Formula; Space group; Functional; Electronic permittivity by r2SCAN
BaSnBrCl3; P21/m, No. 11; DFT-r2SCAN; 4.20